DFT results

V5Ga (Cmmm, No. 65)
functional: r²SCAN
heat of formation: -0.15 eV per atom